DFT results

Crystal & Case & Method & Remark & Hf 4f7/2 binding energy (referenced to the vacuum level of the adsorbate-free surface, calibrated to one measured line) [eV] \\
\hline
monoclinic HfO$_{2}$(001) after fluorination, with 7.6 F atoms/nm² in bridge sites & surface Hf atom (bonded to 4 O and 2 F, and to O of the adsorbate; 1.0 Å below the adsorbate-free surface's top heavy atom) beside intact adsorbed RuO4, surface coverage 0.95 nm⁻² & PBEsol ΔSCF on r2SCAN+rVV10 geometries & its lab check passed, but had no case like this; one of several forms of this termination; the surface is metastable, as it has a lower form; its calibration, in a metal, may not carry over; less sure for a transition metal in a compound & 22.29 \\